With PET-OMAD-S (machine-learned potential), we obtain for SnSi5 [P3m1, No. 156] a C44 of 32.40 GPa, a Poisson's ratio (Voigt–Reuss–Hill average) of 0.285, an empirically predicted hardness HV of 5.720 GPa, a polycrystalline longitudinal sound velocity of 6.240 km s⁻¹, a polycrystalline transverse sound velocity of 3.421 km s⁻¹ and an elastic Debye temperature θD of 404.3 K.